With DFT-HSE06, we obtain for LaScIn2O6 (R-3) (on the lattice of LaAlIn2O6) a calculated bandgap of 4.8 eV. Calculations on Mg<sub>2</sub>Pt (No. 15) with mBEEF yield a N(E) within ~0.2 eV of E<sub>F</sub> of 0.282 states/eV per atom. Calculations on Sr<sub>3</sub>STe<sub>2</sub> (No. 164) (fixed Ba<sub>3</sub>STe<sub>2</sub> cell) with DFT-HSE06 yield a calculated lowest direct bandgap of 2.756 eV. With PET-OMAD-S (machine-learned potential), we obtain for Pt3Al (Pm-3m) (-3.6% biaxial strain in the (001) plane) a cell volume per atom of 14 Å3/atom.